{"compound": "AlSc3Ga2B2N8", "space_group": "C2", "method": "MACE-MPA-0 (machine-learned potential)", "remark": "doubtful: it relaxed to a cell whose proportions differ from the given one's by over 8%", "transverse speed of sound in a polycrystal [km/s]": 4.012, "elastic Debye temperature [K]": 607.4}
{"compound": "MoCoSi (molybdenum cobalt silicide)", "space_group": "F-43m", "system": "(110) surface, 5.9 Å film", "method": "GGA-PBE", "surface energy [J/m²]": 1.99}